DFT results

formula; system; theory; remark; migration barrier of the pair of substitutional Sn and a vacancy on Cu sites (along [-101]) [eV]; migration barrier of the pair of substitutional Sn and a vacancy on Cu sites (along [1-21]) [eV]; migration barrier of the Sn interstitial or interstitialcy (along [-101]) [eV]; migration barrier of the Sn interstitial or interstitialcy (along [1-21]) [eV]
Sn diffusion along the coincidence-site-lattice interface between Cu(111) and O-terminated α-quartz SiO2(0001); near-coincidence 4:1 cell, rotated through 0°, SiO2 layer under 2.8% and 2.8% in-plane strain; r²SCAN; "this method missed its lab check; an idealized interface"; 1.52; 1.52; 1.32; 1.32